Computed values

With r2SCAN, we obtain for the (11$\bar{2}$) facet of Ba$_2$YBiO$_6$ in C2/m, #12 a surface energy per unit area of 1.15 J/m2.
Calculations on Ni$_9$In$_7$Ga$_2$ in P6/mmm, #191 with r2SCAN yield an e-ph-limited resistivity at 300 K, minimised over current direction of 3.26 micro-ohm cm, a maximum-to-minimum directional resistivity ratio of 8.99, a phonon contribution to the resistivity at 77 K (Ziman formula, r2SCAN meta-GGA) of 1.23 micro-ohm cm, a r2SCAN relative temperature coefficient of the electron-phonon resistivity, d(ln ρ)/dT, at 300 K of 0.362 % per K, a τ$_{Drude}$ (300 K, r2SCAN) of 24.0 fs and an intraband plasma energy at the r2SCAN level of 5.06 eV.
Calculations on barium aluminum niobate in Fm$\bar{3}$m, #225 with r2SCAN yield a density of 6.42 g cm⁻³, an energy relative to the most stable decomposition products of 10 meV/atom and an E$_{coh}$ of 6.34 eV/atom.
Calculations on the (101) facet of Mg$_5$Tl$_2$Ga in I4/mcm, #140 with r2SCAN yield a surface energy per unit area of 0.57 J/m2.